DFT results

| Crystal | Case | Theory | Remark | Infrared intensity per cell, sum of the two in-plane polarizations [km/mol] |
|---|---|---|---|---|
| Q³ α-cristobalite SiO2(101) surface (4.9 SiOH nm⁻²) | band of the symmetric C-H stretch of CH3 bonded to Si (3 modes per cell) at the reacting site before the step O-SiMe3* + Sn(NMe2)4 → O-Sn(NMe2)3* + SiMe3(NMe2) (earlier: SiMe3(NMe2) binds at O-H and loses NMe2 as HNMe2), 1.6 nm² surface cell | GGA-PBEsol | not checked against measurements; rough, from few k-points | 7.0 |